Calculated properties

Crystal & System & Theory & Remark & ω_harm [1/cm] \\
\hline
hydroxylated α-cristobalite SiO₂(101) (single silanols, 4.9 OH/nm²) & band of the N-C stretch of CH3 bonded to N (one mode per cell) at the reacting site after the step O-HfCl3* + MeNH2 → O-HfCl2(NHMe)* + HCl (earlier: HfCl4 binds at O-H and loses Cl as HCl), simulation cell of 1.6 nm² & PBEsol & such values missed their lab check in r2SCAN+rVV10; another conformer than in r2SCAN+rVV10; the product may have lower forms & 1080 \\